Computed values

[HISS+SOC] SrIn₂SnO₆ [No. 148]: computed band gap = 4.9 eV